First-principles data

Within DFT (r2SCAN), an O atom (bonded to 3 In and 1 Ga; 3.82 Å from the defect) at an O vacancy holding one H (charge +1; as H on metal; the missing O was bonded to 3 In and 1 Ga; nearest metals Ga at 1.9 Å, In at 2.5 Å, In at 2.5 Å, In at 2.6 Å and Ga at 3.3 Å) in low-density amorphous InGaZnO4 (5.53 g/cm³) (remark: such values missed their lab check; a learned potential made the glass) is found to have a quadrupole coupling C_Q of ¹⁷O of -2.08 MHz and a field-gradient asymmetry η of 0.86.